Simulation summary

PBEsol+DMFT predicts that cobalt gallium germanide (Co6Ga5Ge) (space group Cmmm, No. 65) has a largest local d moment surviving at long times in the paramagnet of 0.286 μ_B, a max. instantaneous d moment of 1.370 μ_B and a quasiparticle mass enhancement 1/Z of 1.574.
PBEsol+DMFT predicts that a neutral O vacancy (site 2 of 4) in ZrVSi2O7 (space group C2) (33-atom cell) has a largest local d moment surviving at long times in the paramagnet of 2.941 μ_B and a max. instantaneous d moment of 3.013 μ_B.
PBEsol+DMFT predicts that a neutral Ti_Zr center in chromium titanium zirconium nitride (CrTi2ZrN4) (space group P4/mmm, No. 123) (32-atom supercell) has a largest local d moment surviving at long times in the paramagnet of 2.969 μ_B and a max. instantaneous d moment of 3.283 μ_B.
PBEsol+DMFT predicts that chromium cobalt germanide (Cr2CoGe) (space group F-43m, No. 216) has a largest local d moment surviving at long times in the paramagnet of 1.033 μ_B, a max. instantaneous d moment of 2.160 μ_B and a quasiparticle mass enhancement 1/Z of 1.847.
PBEsol+DMFT gives Br substituting for B in NiB (space group Cmcm) (1 in 12) a largest local d moment surviving at long times in the paramagnet of 0.049 μ_B and a max. instantaneous d moment of 1.064 μ_B.
PBEsol+DMFT predicts that the Au-Ni-Bi compound AuNiBi (space group F-43m, No. 216) has a largest local d moment surviving at long times in the paramagnet of 0.090 μ_B and a max. instantaneous d moment of 0.955 μ_B.
PBEsol+DMFT predicts that the (111) facet of molybdenum oxide (MoO2) (space group Fm-3m, No. 225) (t_film = 8.5 Å) has a largest local d moment surviving at long times in the paramagnet of 1.856 μ_B and a max. instantaneous d moment of 2.185 μ_B.
PBEsol+DMFT predicts that a (11-20) slab of Ba-La-Pd-Ga compound BaLaPd2Ga2 (slab thickness of about 9 Å) has a largest local d moment surviving at long times in the paramagnet of 0.014 μ_B, a max. instantaneous d moment of 0.728 μ_B and a quasiparticle mass enhancement 1/Z of 1.005.
PBEsol+DMFT gives the (001) facet of titanium vanadium carbide (Ti2V2C3) (space group C2/m, No. 12) (t_film = 9.9 Å) a largest local d moment surviving at long times in the paramagnet of 0.424 μ_B, a max. instantaneous d moment of 1.822 μ_B and a quasiparticle mass enhancement 1/Z of 1.245.
PBEsol+DMFT gives Cr substituting for In in wurtzite InN (space group P63mc) (1 in 24) a largest local d moment surviving at long times in the paramagnet of 2.042 μ_B and a max. instantaneous d moment of 2.443 μ_B.
PBEsol+DMFT gives Zn substituting for Pt in Ti6PtSn (space group Pm-3) (1 in 4) a largest local d moment surviving at long times in the paramagnet of 0.186 μ_B and a max. instantaneous d moment of 1.674 μ_B.
PBEsol+DMFT gives P substituting for N in Ni3N (space group P6322) (16.7% P) a largest local d moment surviving at long times in the paramagnet of 0.102 μ_B and a max. instantaneous d moment of 1.078 μ_B.
PBEsol+DMFT predicts that SrAgCrSe3 (space group P21/m) has a largest local d moment surviving at long times in the paramagnet of 3.279 μ_B and a max. instantaneous d moment of 3.471 μ_B.
PBEsol+DMFT predicts that the Hf-Co-In compound Hf6CoIn2 (space group P-62m, No. 189) has a largest local d moment surviving at long times in the paramagnet of 0.075 μ_B, a max. instantaneous d moment of 1.436 μ_B and a quasiparticle mass enhancement 1/Z of 1.025.
PBEsol+DMFT predicts that a neutral N_i center in Co-Pt-Ni compound Co2PtNi (space group P4/mmm, No. 123) (32-atom supercell) has a largest local d moment surviving at long times in the paramagnet of 1.416 μ_B and a max. instantaneous d moment of 1.821 μ_B.
PBEsol+DMFT predicts that the (0001) surface of VPd3 (space group P63/mmc) (8.8 Å film) has a largest local d moment surviving at long times in the paramagnet of 2.222 μ_B and a max. instantaneous d moment of 2.743 μ_B.
PBEsol+DMFT predicts that the Y-Pd-Mg compound Y3Pd2Mg (space group P4/mmm, No. 123) has a largest local d moment surviving at long times in the paramagnet of 0.020 μ_B, a max. instantaneous d moment of 0.753 μ_B and a quasiparticle mass enhancement 1/Z of 1.005.
PBEsol+DMFT gives L12 TaRh3 (space group Pm-3m, No. 221) a largest local d moment surviving at long times in the paramagnet of 0.048 μ_B, a max. instantaneous d moment of 1.263 μ_B and a quasiparticle mass enhancement 1/Z of 1.133.
PBEsol+DMFT gives the (001) facet of platinum nickel phosphide (Pt6Ni5P) (space group Immm, No. 71) (t_film = 5.7 Å) a largest local d moment surviving at long times in the paramagnet of 0.886 μ_B and a max. instantaneous d moment of 1.069 μ_B.
PBEsol+DMFT predicts that In substituting for Al in FeGa4Al (space group I4/mcm) (1 in 4) has a largest local d moment surviving at long times in the paramagnet of 0.597 μ_B and a max. instantaneous d moment of 1.772 μ_B.
PBEsol+DMFT gives a Ca_Ti center in Ti-Cr compound TiCr2 (space group Fd-3m, No. 227) (1 out of 8) a largest local d moment surviving at long times in the paramagnet of 0.182 μ_B and a max. instantaneous d moment of 2.036 μ_B.
PBEsol+DMFT gives ordered RhAl0.625Ga0.375 (space group P1, No. 1) a largest local d moment surviving at long times in the paramagnet of 0.048 μ_B and a max. instantaneous d moment of 1.148 μ_B.
PBEsol+DMFT gives the (10-10) facet of Ni-In compound Ni3In (space group P6_3/mmc, No. 194) (t_film = 9.1 Å) a largest local d moment surviving at long times in the paramagnet of 0.385 μ_B, a max. instantaneous d moment of 1.025 μ_B and a quasiparticle mass enhancement 1/Z of 2.046.
PBEsol+DMFT gives TiW2Mn (space group P4/nmm) a largest local d moment surviving at long times in the paramagnet of 0.159 μ_B, a max. instantaneous d moment of 1.910 μ_B and a quasiparticle mass enhancement 1/Z of 1.145.